When the gas-phase oxidative addition Ru(PhEt) + NH3 → RuH(PhEt)(NH2) (PhEt: ethylbenzene) is calculated with r2SCAN-D4//ωB97X-D3(BJ) (ωB97X-V for some structures) (remark: the same calculation in ωB97M-V missed its lab check on activation energies), the enthalpy of activation at 298 K (triplet pathway, from separated reactants) is -28.1 kJ/mol.

We ran PBE0-D3(BJ) on the gas-phase reaction SiMe(NMe2)3 + HF → SiF(NMe2)3 + CH4 (remark: not checked against measurements; the barrier from the reactants' complex may be much higher) and found that its single-step enthalpy barrier at 298 K from separated reactants is 142.3 kJ/mol and its Eyring activation entropy of one step at 298 K and 1 bar, with separated reactants as reference is -163 J/(mol K).

When the gas-phase protolysis Ru(EtCp)(dmpd) + CH3OH → Ru(CH3O)(EtCp) + Hdmpd (Hdmpd: 2,4-dimethyl-1,3-pentadiene, dmpd: 2,4-dimethylpentadienyl) is calculated with PBE0-D3(BJ)//ωB97X-D3(BJ) (remark: the same calculation in ωB97M-V missed its lab check on activation energies; the saddle lies below the separated products), the enthalpy barrier at 298 K with respect to the free reactants on the singlet potential energy surface is 73.8 kJ/mol.

When RhH(acac)(CH₃) formation from Rh(acac) and CH₄ via gas-phase oxidative addition (acac: acetylacetonate) is calculated with CCSD(T)//ωB97X-D3(BJ) (remark: the same calculation in ωB97M-V missed its lab check on activation energies; a ground state's spin is unsure; its basis overbinds saddles with such heavy atoms, so the barrier is probably too low), the enthalpy barrier at 298 K with respect to the free reactants on the singlet potential energy surface is -47.9 kJ/mol.